crystal & space group & method & ion-clamped dielectric constant (r²SCAN) \\
\hline
Ca2HgSe3 & Cc, no. 9 & r2SCAN meta-GGA & 4.92 \\
Ba2S3 & I41md & r2SCAN meta-GGA & 4.90 \\
In2AlAs3 & I-4m2, no. 119 & r2SCAN meta-GGA & 10.56 \\
BaTm2Te4 & Pnma, no. 62 & r2SCAN meta-GGA & 7.49 \\
GaTiTaO6 & P42nm, no. 102 & r2SCAN meta-GGA & 5.48 \\
Ba6Sc2Al4O15 & P2/c, no. 13 & r2SCAN meta-GGA & 3.63 \\
cubic calcium zirconate & Pm-3m, no. 221 & r2SCAN meta-GGA & 4.23 \\
BaCuInS3 & Cmcm, no. 63 & r2SCAN meta-GGA & 7.38 \\
MgAl10O16 & R3m, no. 160 & r2SCAN meta-GGA & 2.96 \\
Rb2SrBr4 & Pbam & r2SCAN meta-GGA & 2.56 \\
CuAu-ordered InAlAs2 & P-4m2 & r2SCAN meta-GGA & 9.79 \\
Ba3Si4P6 & P21/m, no. 11 & r2SCAN meta-GGA & 8.60 \\
SnB4O7 & Pmn21 & r2SCAN meta-GGA & 3.74 \\
thionyl fluoride & P21/c, no. 14 & r2SCAN meta-GGA & 2.14 \\
Ag2BeSnS4 & I-42m, no. 121 & r2SCAN meta-GGA & 6.69 \\
ordered CuIn0.5Ga0.5Te2 & I-4, no. 82 & r2SCAN meta-GGA & 11.75 \\
In2TeS5 & P1 & r2SCAN meta-GGA & 6.27 \\
CuPt-ordered InGaP2 & R3m & r2SCAN meta-GGA & 9.70 \\
Sr3AlAs3 & Cmce & r2SCAN meta-GGA & 7.70 \\
KLiSe2O7 & P-1, no. 2 & r2SCAN meta-GGA & 2.62 \\
ordered MgSnAs0.5P1.5 & C2, no. 5 & r2SCAN meta-GGA & 8.45 \\
Ag2CdSiSe3S & Cm, no. 8 & r2SCAN meta-GGA & 6.84 \\
ullmannite-type IrSbSe & - & r2SCAN meta-GGA & 15.90 \\
KGaGe & P63/mmc & r2SCAN meta-GGA & 17.34 \\